First-principles data

| Crystal | Symmetry | Method | E$_{form}$ [eV per atom] |
|---|---|---|---|
| monoclinic ordered InAlTe$_{2.5}$S$_{0.5}$ | Cm, monoclinic | MACE-MPA-0+D3(BJ) (machine-learned potential) | -0.37 |